r²SCAN gives ZnAl2P2S (Pca21) a D$_{calc}$ of 2.92 g/cm^3, an E$_{hull}$ (compound itself excluded from the hull) of 7 meV per atom and an E$_{coh}$ of 3.89 eV/atom. r²SCAN predicts that trigonal In$_{18}$RuMoReO$_{36}$ (P3) has a D$_{calc}$ of 7.19 g/cm^3, an E$_{hull}$ (compound itself excluded from the hull) of 21 meV per atom and an E$_{coh}$ of 4.68 eV/atom. r2SCAN+rVV10 gives cubic Co$_{4}$Ga$_{3}$Sn (Im$\bar{3}$m) a D$_{calc}$ of 9.42 g/cm^3, an E$_{hull}$ (compound itself excluded from the hull) of 97 meV per atom, an E$_{coh}$ of 4.13 eV/atom and a total density of states (TDOS) at E$_{F}$ of 0.38 per eV per atom. r2SCAN+rVV10 gives RbK3AcBi3S8 (R32) (no spin) a D$_{calc}$ of 4.80 g/cm^3 and an E$_{coh}$ of 3.73 eV/atom. r²SCAN gives VO(PO4) (P4/n) a D$_{calc}$ of 3.37 g/cm^3, an E$_{hull}$ (compound itself excluded from the hull) of -73 meV per atom and an E$_{coh}$ of 5.61 eV/atom. r²SCAN predicts that tetragonal BaMg$_{2}$Si$_{2}$ (I4/mmm) has a D$_{calc}$ of 3.37 g/cm^3, an E$_{hull}$ (compound itself excluded from the hull) of -9 meV per atom, an E$_{coh}$ of 3.36 eV/atom and a total density of states (TDOS) at E$_{F}$ of 0.15 per eV per atom. r²SCAN predicts that Ra4CuAsS3 (P-3m1) has a D$_{calc}$ of 6.37 g/cm^3, an E$_{hull}$ (compound itself excluded from the hull) of 16 meV per atom and an E$_{coh}$ of 4.14 eV/atom. r2SCAN+rVV10 predicts that orthorhombic Ba$_{3}$O$_{2}$Te (Cmcm) has a D$_{calc}$ of 5.07 g/cm^3, an E$_{hull}$ (compound itself excluded from the hull) of 112 meV per atom and an E$_{coh}$ of 4.97 eV/atom. r²SCAN gives Ir8Ge7B (Pm) a D$_{calc}$ of 14.34 g/cm^3, an E$_{hull}$ (compound itself excluded from the hull) of 97 meV per atom, an E$_{coh}$ of 5.88 eV/atom and a total density of states (TDOS) at E$_{F}$ of 0.28 per eV per atom. r²SCAN gives V8PtSi7As8 (P-4m2) a D$_{calc}$ of 6.65 g/cm^3, an E$_{coh}$ of 4.54 eV/atom and a total density of states (TDOS) at E$_{F}$ of 0.34 per eV per atom. r2SCAN+rVV10 predicts that tetragonal MgHfN$_{2}$ (I4$_{1}$/amd) has a D$_{calc}$ of 8.65 g/cm^3, an E$_{hull}$ (compound itself excluded from the hull) of -158 meV per atom and an E$_{coh}$ of 6.27 eV/atom. r²SCAN predicts that cubic YAlO$_{3}$ (Ia$\bar{3}$) has a D$_{calc}$ of 4.67 g/cm^3, an E$_{hull}$ (compound itself excluded from the hull) of 49 meV per atom and an E$_{coh}$ of 6.84 eV/atom. When YAlO3 (perovskite, Pnma) is measured, the density is 5.35 g/cm³ (from unit-cell volume). r²SCAN gives HgPt4Te3 (Pm) a D$_{calc}$ of 12.15 g/cm^3, an E$_{coh}$ of 3.99 eV/atom and a total density of states (TDOS) at E$_{F}$ of 0.44 per eV per atom. r²SCAN gives rhombohedral Zr$_{24}$N$_{31}$ (R3) a D$_{calc}$ of 7.01 g/cm^3, an E$_{hull}$ (compound itself excluded from the hull) of 102 meV per atom, an E$_{coh}$ of 6.90 eV/atom and a total density of states (TDOS) at E$_{F}$ of 0.08 per eV per atom. r²SCAN predicts that orthorhombic Mo$_{13}$C$_{10}$ (Imm2) (NSP calculation) has a D$_{calc}$ of 8.90 g/cm^3, an E$_{coh}$ of 6.51 eV/atom and a total density of states (TDOS) at E$_{F}$ of 0.356 per eV per atom. r²SCAN predicts that trigonal ReTc$_{3}$O (P$\bar{3}$m1) has a D$_{calc}$ of 12.20 g/cm^3, an E$_{hull}$ (compound itself excluded from the hull) of 23 meV per atom, an E$_{coh}$ of 6.31 eV/atom and a total density of states (TDOS) at E$_{F}$ of 0.58 per eV per atom. r²SCAN predicts that tetragonal MnFe$_{2}$Hg (P4/nmm) has a D$_{calc}$ of 10.15 g/cm^3, an E$_{hull}$ (compound itself excluded from the hull) of 93 meV per atom, an E$_{coh}$ of 3.16 eV/atom and a total density of states (TDOS) at E$_{F}$ of 0.55 per eV per atom. r2SCAN+U gives cubic ZnNi$_{3}$O$_{4}$ (Pm$\bar{3}$m) a D$_{calc}$ of 6.83 g/cm^3. r2SCAN+rVV10 predicts that Na4BeC12H4(BH4) (P3m1) has a D$_{calc}$ of 1.73 g/cm^3, an E$_{hull}$ (compound itself excluded from the hull) of 67 meV per atom, an E$_{coh}$ of 4.96 eV/atom and a total density of states (TDOS) at E$_{F}$ of 0.11 per eV per atom. r2SCAN+rVV10 gives monoclinic ZnNiP$_{2}$S$_{6}$ (P2$_{1}$) a D$_{calc}$ of 3.28 g/cm^3, an E$_{hull}$ (compound itself excluded from the hull) of 4 meV per atom and an E$_{coh}$ of 3.69 eV/atom. r2SCAN+rVV10 gives Ta8Nb8InSe6S (Cm) a D$_{calc}$ of 10.54 g/cm^3, an E$_{hull}$ (compound itself excluded from the hull) of 22 meV per atom, an E$_{coh}$ of 6.51 eV/atom and a total density of states (TDOS) at E$_{F}$ of 0.43 per eV per atom. r2SCAN+rVV10 gives monoclinic RbSb (P2$_{1}$/c) a D$_{calc}$ of 4.16 g/cm^3, an E$_{hull}$ (compound itself excluded from the hull) of -43 meV per atom and an E$_{coh}$ of 2.38 eV/atom. As measured, RbSb (P212121) has a density of 4.08 g/cm³ (X-ray). r²SCAN predicts that trigonal LaO (P$\bar{3}$m1) has a D$_{calc}$ of 7.27 g/cm^3, an E$_{hull}$ (compound itself excluded from the hull) of 42 meV per atom, an E$_{coh}$ of 6.41 eV/atom and a total density of states (TDOS) at E$_{F}$ of 0.44 per eV per atom. r²SCAN gives triclinic TaReO$_{6}$ (P1) a D$_{calc}$ of 7.09 g/cm^3 and an E$_{coh}$ of 6.33 eV/atom.